Calculated properties

1. tetragonal Ta4N3 in I4/mmm, tetragonal, ruthenium diffusion by exchange with a vacancy, ordered compound, not a random alloy, X_Ta–V_Ta pair (X = migrating atom): HSE06 on r²SCAN geometries (remark: not checked against measurements; a hybrid on so coarse a k-mesh is unreliable in a metal; activation energies built on it missed their lab check) migration barrier within the (001) plane 3.95 eV
2. 4H-SiC(0001), with one OH on each top Si atom, reaction O-H* + MoO2Cl2 → O-MoO2Cl* + HCl, 0.98 nm² cell, gas at 10 Pa: transition-state theory on HSE06-D3(BJ)//r²SCAN+rVV10 (remark: not checked against measurements; on the hexagonally stacked one of this polytype's two terraces) E_a for desorption of the gaseous product (Arrhenius, 250 °C) 0.25 eV, lg(k_des/s⁻¹) for gaseous product desorption, T = 250 °C 11.9
3. rearranged form of bare monoclinic HfO2(001), after adsorbing 5.7 HBr per nm², reaction HBr(g) → HBr(surface, split or whole), 1.05 nm² cell: HSE06//r²SCAN+rVV10 (remark: not checked against measurements; a rebuilt layer, which a real surface needn't reach) mean differential reaction energy over the range from zero to this coverage -1.46 eV, average reaction energy from 2.8 per nm² to this coverage -1.14 eV
4. cubic Ir in Fm-3m, cubic, C_i defect, ground-state configuration, C adjacent to 6 Ir: r2SCAN C Bader charge -0.61 e, C Bader volume 6.2 Å³
5. tetragonal (P42/nmc) ZrO2 doped with 37.5 at.% Sn (cation basis), zero stress, one Zr20Sn12O64 special quasirandom structure (SQS): PBEsol (remark: not checked against measurements) ⟨ε_∞⟩ 5.30
6. hexagonal Pt5Ba in P6/mmm, hexagonal, after r2SCAN structural relaxation: r2SCAN v_F (Fermi-surface average) 5.56 ×10⁵ m/s
7. B-substituted Si3Ge (P-4m2, 3.12% of Ge atoms replaced, dopant density 3.8×10²⁰ cm⁻³), periodically doped ordered alloy, neutral impurities, r2SCAN cell parameters from before doping, excluding SOC: LAK on r²SCAN geometries (remark: the same calculation in HSE06 missed its lab check) computed energy gap change of the dopant-free host with an equal number of holes in a homogeneous neutralizing background 0.007 eV, hole optical mass in the jellium-doped pure host at equal carrier density 0.340 m0, bare plasma energy of the undoped host with the same number of holes in jellium 1.24 eV
8. cubic Rh in Fm-3m, cubic, stretched along [100] with all other stress components relaxed to a constant 8 GPa hydrostatic pressure, stress and strain in excess of their hydrostatic values: r2SCAN (remark: run without spin, though a magnetic state lies lower at the highest stress; past the first instability in r2SCAN) true stress σ at a tensile strain of 12.5% 33.8 GPa, true stress σ at a tensile strain of 15% 36.4 GPa, true stress σ at a tensile strain of 17.5% 37.9 GPa, true stress σ at a tensile strain of 20% 39.0 GPa, true stress σ at a tensile strain of 22.5% 40.2 GPa, true stress σ at a tensile strain of 25% 41.3 GPa
9. β-Si3N4 (0001) surface without adsorbates, C atom (in C3H9Si; bonded to 3 H and Si; C-Si 1.87 Å) of the adsorbed product of the step SiMe3(NMe2) → SiMe3* + NMe2*, adsorbed at a surface density of 0.67 × 10¹⁴ per cm²: HSE06 ΔSCF on r²SCAN+rVV10 geometries (remark: its lab check passed, but had no case like this; the surface is metastable, as it has a lower form; the product may have lower forms) C 1s core ionization energy (relative to the vacuum level of the surface with no adsorbate, calibrated using one experimental peak) 289.78 eV
10. β-Ga2O3 in C2/m, monoclinic, Mg_Ga defect, octahedral Ga position, defect charge -1, N_defect = 1 x 10^20 cm^-3, carrier scattering of phonons omitted: HSE06 (partly with r²SCAN force constants) + T-matrix and Boltzmann transport (remark: the same calculation in r2SCAN missed its lab check on dopants that give free carriers; the defect's scattering is probably a little low; the longest shear waves are probably too slow) mean phonon scattering rate at 1 THz due solely to defect-induced IFC changes 0.027 ns⁻¹
11. cleavage of oxygen from surface-bound CH3O, with CH3 and O both staying adsorbed, on tetragonal WSi2(112) terminated by silicon: RPBE//rev-vdW-DF2 (remark: the surface itself rearranges) intrinsic activation energy of the surface step, from the adsorbed reactant 2.13 eV
12. N on O's site in amorphous In-Ga-Zn oxide (In:Ga:Zn = 2:1:2), at an O site originally bonded to Zn at 1.97 Å, In at 2.04 Å, In at 2.09 Å: HSE06 (remark: a learned potential made the glass; not checked against measurements, and a related check on crystals missed; a single hole may be bound too weakly; one site in one model) E_c − ε(1+/0) 0.80 eV, E_c − ε(0/1−) 0.07 eV, ε(1+/0) − E_v 1.58 eV, ε(0/1−) − E_v 2.31 eV